First-principles data

[DFT-r2SCAN] CSn7 (Pmm2), ε_[001] = -0.75%, uniaxial: min. optical phonon freq. at Γ (imag. as negative) = 36.94 cm-1
[DFT-r2SCAN] Mg5ZnO6 (R32), -0.5% biaxial strain in the (0001) plane: lattice parameter a = 5.989 angstrom, unit cell dimension c = 12.67 angstrom, crystallographic density Dx = 3.580 g cm⁻³, nearest-neighbor distance averaged over all atoms = 1.994 angstrom, d_min(Mg–first shell) = 1.992 angstrom, maximum first-shell bond length around magnesium = 2.112 angstrom
[MS-B86bl] C4Si3Ti (P3m1): E_form = -0.17 eV per atom
[DFT-HSE06] Ca2SeF2 (I4/mmm): calculated bandgap energy = 3.71 eV
[r2SCAN+rVV10] Be2PbSeSnTe3 (Pm): E_form = -0.34 eV per atom
[DFT-HSE06] half-Heusler BiNiY (remark: doubtful: the run may have ended in a false, metastable or unconverged electronic or spin state): calculated minimum direct band gap = 1.455 eV
[DFT-PBEsol] Mo3Ta2W (P4/mmm): volume per atom = 16.1 A^3/atom
[sX-LDA] T2-Al2C2Mg: calculated bandgap energy = 2.15 eV
[DFT-PBEsol] TiSi4C5 (P3m1): min. optical phonon freq. at Γ (imag. as negative) = 90.11 cm-1
[PBEsol+DMFT] RhSn2 (I4/mcm): maximum dynamically screened moment of a d shell in the paramagnetic state = 0.041 μB, largest instantaneous d-shell magnetic moment = 1.151 μB, ratio of the quasiparticle effective mass to the band mass = 1.058
[DFT-r2SCAN] Al4O8Sn (C2/m): calculated bandgap energy = 4.37 eV
[r2SCAN+D4] CdMgSSe (Pmm2), biaxially strained by -2.25% in the (001) plane, cell otherwise fixed: calculated minimum direct band gap = 1.603 eV